Calculated properties

We ran r2SCAN+rVV10 on a Pca2_1 Hf0.5Zr0.5O2 (001) slab in vacuum (6 cation layers) (polar axis c, Hf and Zr in alternate planes, at +1.5% biaxial strain, bare, faces named by its polarization as cut) (remark: not checked against measurements; the film left that phase as it relaxed, and what it became depends on the search) and found that its vertical distance from cation layer 1 to cation layer 2, counted from the surface with positive bound charge is 2.226 angstrom, its vertical distance from cation layer 2 to cation layer 3, counted from the surface with positive bound charge is 2.812 angstrom, its vertical distance from cation layer 3 to cation layer 4, counted from the surface with positive bound charge is 2.268 angstrom, its vertical distance from cation layer 4 to cation layer 5, counted from the surface with positive bound charge is 2.812 angstrom and its vertical distance from cation layer 5 to cation layer 6, counted from the surface with positive bound charge is 2.225 angstrom.
When a free-standing HfO2 slab (parent phase: tetragonal P42/nmc, orientation: (100), cation layers: 8) ((a, b, c) = (3.6, 3.6, 5.2) Å for indexing, bare slab in a (2 × 1) simulation cell) is calculated with r2SCAN+rVV10 (remark: not checked against measurements; the film left that phase as it relaxed, and what it became depends on the search), the cation interlayer distance d_1,2, counted from the surface and averaged over the two sides of the slab is 1.161 angstrom, the cation interlayer distance d_2,3, counted from the surface and averaged over the two sides of the slab is 2.471 angstrom, the cation interlayer distance d_3,4, counted from the surface and averaged over the two sides of the slab is 1.303 angstrom and the cation interlayer distance d_4,5, counted from the surface and averaged over the two sides of the slab is 2.370 angstrom.
We ran r2SCAN+rVV10 on a free-standing ZrO2 slab (parent phase: tetragonal P42/nmc, orientation: (110), cation layers: 2) (indexed with a = 3.6 Å, b = 3.6 Å, c = 5.2 Å, no adsorbates, symmetry imposed) (remark: not checked against measurements; keeps its phase only while its symmetry is held) and found that its cation interlayer distance d_1,2, counted from the surface and averaged over the two sides of the slab is 2.631 angstrom.